Calculated properties

Task: estimate the DFT (r2SCAN) result for the (11-20) surface of FeCo3Ni4 (R3m) (4.9 Å film).
Answer: net moment 1.50 μB per atom

Q: What does hybrid DFT (HSE06) give for the (110) surface of FeCoPt4Ni4 (P4mm) (3.8 Å film)?
A: The net moment is 1.12 μB per atom.

Task: estimate the HISS result for Ni4Au2Cu2Ag (Cm).
Answer: net moment 0.42 μB per atom

Q: What does DFT (PBEsol) give for ErCuPb (P63mc)?
A: The net moment is 0.88 μB per atom.

Task: estimate the DFT (PBEsol) result for zircon-type ytterbium vanadate (remark: doubtful).
Answer: net moment 0.17 μB per atom

Q: What does DFT (PBEsol) give for the (100) surface of CoNi2Zn (I4/mmm) (slab thickness = 3.5 Å)?
A: The net moment is 0.65 μB per atom.

Q: What does hybrid DFT (HSE06) give for rubidium iron molybdate (P-3) (remark: not the ground state)?
A: The net moment is 0.42 μB per atom.

Q: What does TASK give for the (010) surface of Al2MnWO8 (Cmmm) (9.7 Å film)?
A: The net moment is 0.25 μB per atom.

Q: What does DFT (r2SCAN) give for the (010) surface of TaMn2B4 (Immm) (slab thickness = 6.2 Å)?
A: The net moment is 0.60 μB per atom.

Task: estimate the DFT (PBEsol) result for ordered Fe3Al0.25Ga0.75 (Imm2).
Answer: net moment 1.59 μB per atom

Task: estimate the WC result for the (110) surface of VGeO4 (I41md) (slab thickness = 8.9 Å).
Answer: net moment 0.17 μB per atom

Task: estimate the DFT (PBEsol) result for La3Fe2Sb3O14 (R-3m).
Answer: net moment 0.36 μB per atom

Q: What does r2SCAN+rVV10 give for the (100) surface of BaCoSi (P4/nmm) (slab thickness = 5.8 Å)?
A: The net moment is 0.00 μB per atom.

Q: What does DFT (r2SCAN) give for the (100) surface of CoAu8 (I4/mmm) (slab thickness = 13.0 Å) (remark: not the ground state)?
A: The net moment is 0.24 μB per atom.

Q: What does PBEsol+SOC give for the (110) surface of MnRh2Ga (Fm-3m) (4.2 Å film) (remark: doubtful)?
A: The net moment is 1.10 μB per atom.

Q: What does DFT (PBEsol) give for the (100) surface of Nb4CrN5 (I4/m) (slab thickness = 3.4 Å) (remark: doubtful)?
A: The net moment is 0.30 μB per atom.